First-principles data

compound, symmetry, method, formation enthalpy [eV atom⁻¹], measured
rhombohedral Ce3Sc4N8, R-3m, r2SCAN, -1.62, -
monoclinic LiGeO2F, C2/m, r2SCAN+rVV10, -2.34, -
tetragonal Ti4WC4, I4/m, r2SCAN, -0.80, -
trigonal GeSb4Te4, P-3m1, r2SCAN+D4, -0.07, -
hexagonal Y2CoP, P63/mmc, r2SCAN, -0.83, -
triclinic Ba16BeV7F48, P-1, r2SCAN+U, -3.78, -
tetragonal SrAc2O4, I-42d, r2SCAN, -3.35, -
rhombohedral Y2ThIr9, R-3m, r2SCAN, -0.69, -
rhombohedral Al2SeS, R3m, HSEsol, -0.90, -
monoclinic GdCu11(PO4)4, Pm, r2SCAN, -1.46, -
orthorhombic Mn10RhPd33I2, Amm2, r2SCAN, -0.31, -
orthorhombic CsZr12Ge12Sb8Te4, Fmmm, r2SCAN+rVV10, -0.75, -
CaAl2O4, Pnma, r2SCAN, -3.27, CaAl2O4 (P21/c): formation enthalpy -556.18 kcal/mol (298 K)
monoclinic Zn4FeAlO7, P2/m, r2SCAN+U, -1.88, -
ZrNb2N3, P63/mmc, r2SCAN, -1.45, -
rhombohedral MgHfAs2, R-3m, r2SCAN, -0.93, -
hexagonal Cs2Sc6Te9, P-62m, r2SCAN+rVV10, -1.45, -
trigonal InSb, P-3m1, r2SCAN+rVV10, -0.15, InSb (F-43m): formation enthalpy -30.5 kJ/mol (298.15 K)
tetragonal Mg2ZnAs2, P42mc, r2SCANh, -0.60, -
cubic Hf6Rh7Al16, Fm-3m, r2SCAN, -0.86, -
AlNbO3, P-6m2, r2SCAN, -2.95, -
monoclinic DyRuBeSi, P21/m, r2SCAN, -0.58, -
monoclinic Hf3GeO2(AsO4)4, Cm, r2SCAN, -2.22, -
monoclinic HfNTe, C2/c, HSEsol, -1.29, -
hexagonal Mo2Os2N, P63/mmc, r2SCAN, -0.27, -
tetragonal Ni2CuSi, I4/mmm, PBEsol, -0.41, -
rhombohedral NiW4Mo3S14, R3, r2SCAN+rVV10, -0.88, -
monoclinic Li3CuHgZnSnSiS8, P2, r2SCAN, -0.89, -
rhombohedral Y3Tl2C2, R-3m, r2SCAN, -0.40, -
triclinic Zn2ZrTiN4, P1, HSEsol, -1.05, -
Sr2Ga2Se5, Pna21, r2SCAN, -1.46, -
triclinic Cs2La4Y2Ge5Se7, P1, PBEsol, -1.30, -